Simulation summary

r²SCAN predicts that B segregated to the coincidence interface between W(001) and TiN(001) (one solute atom per 0.80 nm², matched at 8:9 surface cells, rotated by 45°, TiN strained by -0.2% and -0.2%) (remark: not checked against measurements; an idealized interface, with no sites tried inside the TiN) has a free-surface segregation energy from an interstitial site in bulk W (negative if bound) (solute on the W fracture surface) of -4.18 eV.

r²SCAN predicts that boron at the Σ9 (114)[1-10] symmetric tilt grain boundary in bcc tungsten (one solute atom per 0.85 nm²) (remark: not checked against measurements) has a free-surface segregation energy from an interstitial site in bulk W (negative if bound) (solute left where the cleavage finds it) of -3.72 eV.